Simulation summary

r²SCAN+rVV10 with HSE06 band edges run on orthorhombic SrZrO3(001) covered by cubic CdS(110) finished: valence-band edge of CdS above that of SrZrO3 = 1.29 eV, conduction-band edge of CdS above that of SrZrO3 = -1.90 eV